Formula & System & Method & Remark & Mean formation energy per adsorbate at 6.2 per nm², against CH₄(g) and H₂(g) [eV] \\
\hline
adlayer of Cp on Al-terminated Ni₂Al₃(101̄1) & slab cell with a surface area of 1.93 nm² & r2SCAN+rVV10//rev-vdW-DF2 & not checked against measurements; at best metastable in rev-vdW-DF2; a forced packing, past saturation & 6.99 \\